Simulation summary

Task: estimate the PBEsol result for Au$_5$Pd$_4$ (I4/mmm).
Answer: volume per atom 15.9 Å^3/atom

Task: estimate the PBEsol result for Ga7As4Sb3 (P1).
Answer: calculated energy gap between occupied and unoccupied states 0.000 eV

Q: What does LAK give for ordered Mg$_{0.5}$Cd$_{0.5}$Se (11$\bar{2}$0) (R$\bar{3}$m) (slab thickness = 7.9 Å) (remark: doubtful: it includes the strain energy of another functional's geometry)?
A: The E$_{surf}$ is 0.54 J/m2.

Q: What does PBEsol give for a chlorine atom occupying an oxygen lattice site in LaNiO$_2$ (P4/mmm) (site fraction 1/16)?
A: The density of states N(E) averaged over approximately E$_F$ ± 0.4 eV is 0.185 states/eV per atom, the net spin magnetisation per cell is 0.000 Bohr magnetons and the largest on-site spin moment is 0.691 Bohr magnetons.

Task: estimate the r²SCAN result for a neutral zirconium vacancy defect in Ir$_4$Mg$_3$Zr (P4/mmm) (supercell size: 32 atoms, reference: pure elements).
Answer: energy of formation 6.42 eV

Q: What does mTASK give for a silver atom occupying a germanium lattice site in pyrite-type GeN$_2$ (site fraction 1/16)?
A: The net spin magnetisation per cell is 1 Bohr magnetons and the largest on-site spin moment is 0.296 Bohr magnetons.

Task: estimate the HSE06 result for a (100) thin film of Hf$_4$IrRu$_3$ (t$_{film}$ ≈ 11 Å, surface ∥ parent {110}_cubic).
Answer: work function 4.47 eV

Q: What does r2SCAN+SOC give for Ta substituting for In (6-fold site) in Ni2In3 (P-3m1) (1 in 18) (remark: doubtful)?
A: The energy of substitution is 0.84 eV.

Q: What does MS1 give for a neutral barium vacancy defect in Ba$_2$Ga$_2$SrZn$_2$ (R$\bar{3}$m) (supercell size: 28 atoms, reference: pure elements) (remark: doubtful: it includes the strain energy of another functional's geometry)?
A: The energy of formation is 1.85 eV.

Q: What does PBEsol give for a neutral nitrogen vacancy defect in filled beta-Mn-type Mo$_3$NNi$_2$ (supercell size: 24 atoms, reference: pure elements)?
A: The energy of formation is 2.51 eV.

Task: estimate the MACE-MPA-0+D3(BJ) (machine-learned potential) result for a neutral antimony antisite on the arsenic site (next to 1 Al and 3 Ga) in Al$_2$As$_3$Ga$_2$Sb (P3m1) (supercell size: 32 atoms, reference: pure elements).
Answer: energy of formation 0.56 eV

Q: What does r²SCAN give for Ag$_2$Ba$_3$Zn$_4$ (1 1 0) (C2/m) (slab thickness = 8.6 Å)?
A: The E$_{surf}$ is 0.65 J/m2.

Q: What does BEEF-vdW give for Mo substituting for Nb in Nb3Te4 (P63/m) (1 in 12)?
A: The density of states N(E) averaged over approximately E$_F$ ± 0.4 eV is 0.447 states/eV per atom.

Q: What does PET-OMat-S (machine-learned potential) give for a neutral selenium vacancy defect (site 6 of 6) in CdMg$_3$Se$_6$Zn$_2$ (Cm) (supercell size: 36 atoms, reference: pure elements)?
A: The energy of formation is 3.73 eV.

Task: estimate the BEEF-vdW result for Au$_8$Ir (1 1 0) (I4/mmm) (slab thickness = 12.2 Å).
Answer: density of states N(E) averaged over approximately E$_F$ ± 0.2 eV 0.518 states/eV per atom

Task: estimate the r2SCAN+SOC result for AuPd$_6$Zn$_2$ (Fmmm).
Answer: density of states N(E) averaged over approximately E$_F$ ± 0.2 eV 0.477 states/eV per atom

Q: What does SevenNet-0 (machine-learned potential) give for an oxygen atom occupying a nitrogen lattice site (site 3 of 3) in ordered In$_{0.8}$Al$_{0.2}$N (I$\bar{4}$m2) (site fraction 1/25)?
A: The energy of substitution is -2.86 eV.

Task: estimate the PET-OMat-S (machine-learned potential) result for the (100) surface of Zr4NiGe (I422) (6.5 Å film).
Answer: E$_{surf}$ 1.82 J/m2

Q: What does LDA give for Cu$_2$ScY (P4/mmm)?
A: The density of states N(E) averaged over approximately E$_F$ ± 0.2 eV is 0.655 states/eV per atom and the mean magnitude of the group velocity on the Fermi surface is 4.310 10⁵ m/s.

Q: What does PET-OMat-S (machine-learned potential) give for Ag$_4$AlAu (Cmmm)?
A: The compression modulus is 100 GPa.

Task: estimate the r²SCAN result for an arsenic atom occupying a titanium lattice site in B2 RuTi (site fraction 1/16).
Answer: unit cell dimension a 3.062 angstrom, average of the 8 shortest interatomic distances from the doping site 2.645 angstrom and relative change in volume per atom -0.515 %

Q: What does r²SCAN give for Ru substituting for Fe in ScFeCo2Sb2 (Pmn21) (1 in 4)?
A: The density of states N(E) averaged over approximately E$_F$ ± 0.4 eV is 0.413 states/eV per atom, the spin polarization around the Fermi energy is 43.65 %, the net spin magnetisation per cell is 12 Bohr magnetons and the largest on-site spin moment is 3.187 Bohr magnetons.

Q: What does HSE06 give for CoH$_3$Lu (1 0 0) (Cmcm) (slab thickness = 3.5 Å)?
A: The electron affinity (EA) is 1.95 eV.

Task: estimate the rev-vdW-DF2 result for AsS$_2$Y$_3$ (Immm).
Answer: density of states N(E) averaged over approximately E$_F$ ± 0.2 eV 0.386 states/eV per atom

Q: What does PBEsol give for BaCu$_6$O$_8$Sr (Immm)?
A: The magnetization M is 0.05 μ_B/atom.

Q: What does optB86b-vdW give for As$_2$MnPdSr (1 0 0) (I$\bar{4}$m2) (slab thickness = 8.3 Å) (remark: doubtful: it includes the strain energy of another functional's geometry)?
A: The E$_{surf}$ is 1.12 J/m2.

Task: estimate the HSE12s result for Au substituting for Zn in Cu2ZnGeSTe3 (Cm) (1 in 4).
Answer: density of states N(E) averaged over approximately E$_F$ ± 0.4 eV 0.209 states/eV per atom

Task: estimate the r²SCAN result for CaHPZn (Cmc2$_1$).
Answer: volume per atom 16.6 Å^3/atom

Task: estimate the r²SCAN result for AuS$_3$ThTl (Cmcm).
Answer: CBM effective mass 0.59 m_e

Task: estimate the LAK result for a neutral gallium vacancy defect in Al$_5$Ga$_2$InN$_8$ (P$\bar{4}$m2) (cell size N$_{atoms}$ = 32).
Answer: net spin magnetisation per cell 3 Bohr magnetons and largest on-site spin moment 0.550 Bohr magnetons

Q: What does DD-r2SCANH give for Mg3WN4 (Pmn21)?
A: The calculated largest energy gap near the Fermi level is 5.696 eV and the calculated energy gap between occupied and unoccupied states is 5.696 eV.

Q: What does HSE06 give for AgHfZn (11$\bar{2}$0) (P$\bar{6}$m2) (slab thickness = 11.3 Å) (remark: doubtful: it includes the strain energy of another functional's geometry)?
A: The E$_{surf}$ is 1.56 J/m2.